Task: estimate the rev-vdW-DF2 result for the reaction Ir(C2H4)2Cp(g) + 5/6 chd(g) → Ir(s) + 25/18 C6H6(g) + 17/6 C2H4(g) (chd: 1,3-cyclohexadiene) (remark: this method missed its lab check, putting depositions too far uphill).
Answer: electronic reaction energy -0.74 eV, reaction free energy with each gas at 1 bar (200 °C) -2.61 eV, reaction free energy with each gas at 1 bar (300 °C) -2.97 eV and reaction free energy with each gas at 1 bar (400 °C) -3.32 eV

Task: estimate the r2SCAN meta-GGA result for C substituting for Si at the metastable form of the coincidence interface of Si-terminated NiSi2(111) with O-terminated α-quartz SiO2(0001) (substitutional solute on the Si sublattice at 2.1 Å from the interfacial plane, 0.88 nm² per solute, 7:4 supercell matching, rotation 19.1°, in-plane strain in SiO2 of 2.4% and 2.4%) (remark: not checked against measurements; an idealized interface, with no sites tried inside the SiO2; the partner has distorted; the clean interface may be only metastable).
Answer: segregation energy from its most stable form, off the lattice sites beside an empty Si site, in bulk NiSi2 (negative if bound) -0.84 eV

Task: estimate the r²SCAN on r²SCAN+rVV10 geometries result for the reaction Si-CH3 + H2S → Si-SH + CH4 of one molecule with one Si-CH3 bond in hydrogenated amorphous silicon carbide (a-SiC:H, 42 at.% H, Si40C44H60 cell) (one representative site: d(Si–C) = 1.88 Å, attacked Si neighbors 4 C, leaving C neighbors 3 H + 1 Si, ∠Si–C–X = 106°, 108°, 120° from this bond) (remark: barely checked against measurements; the glass is a bond-switching model; probably about 0.2 eV too low, to judge by coupled cluster on molecules).
Answer: transition-state energy (relative to the free gas and the empty glass) 2.53 eV and activation barrier (from the molecule's lowest state beside the bond) 1.70 eV

Q: What does r²SCAN ΔSCF on r²SCAN+rVV10 geometries give for a C atom (bonded to 3 C and Ru) of intact adsorbed Ru(EtCp)2 on clean Mo(110) (at a coverage of 0.89/nm²) (remark: its lab check passed, but had no case like this; partly dissociated, with a bond stretched by over 18%)?
A: The core-level C 1s binding energy (from the Fermi level, calibrated to one measured line) is 284.85 eV.